DFT results

We ran DFT (r2SCAN) on GaRu3V2 in P4/mmm, tetragonal and found that its plasma frequency ω_p is 3.97 eV, its √⟨v_F²⟩ is 3.57 ×10⁵ m/s, its ρλ is 12.8 ×10⁻¹⁶ Ω m², its lowest plasma frequency ω_p is 1.34 eV, its largest principal value of ω_p is 4.77 eV and its resistivity × MFP along the best axis is 9.02 ×10⁻¹⁶ Ω m². We ran DFT (r2SCAN) on AuZr4GeC2 in P-6m2, hexagonal and found that its reflectance trough wavelength is 650 nm and its dip reflectance is 41 %.